At the r2SCAN on HSE06 geometries level, a Pd substitutional on Ti in rutile (TiO2) (charge -1, spin 1/2, about D2h symmetry, nucleus: Ti with 6 O at 1.88 to 2.01 Å, 2.91 Å from the atom with the most spin, mean of 2 alike) (remark: not checked against measurements) shows an e²qQ/h of ⁴⁷Ti of 20.7 MHz.

At the DD-PBE0 on HSE06 geometries level, Si on Hf's site next to Ti on Hf's site in HfO2 (space group Pca21) (charge +1, spin 1/2, about C1 symmetry, nucleus: Ti with 6 O at 1.84 to 2.24 Å, part of the defect, 5.13 Å from the atom with the most spin) (remark: not checked against measurements; a lower, rearranged state exists; the electron may be partly the host's own) shows an e²qQ/h of ⁴⁷Ti of 24.5 MHz.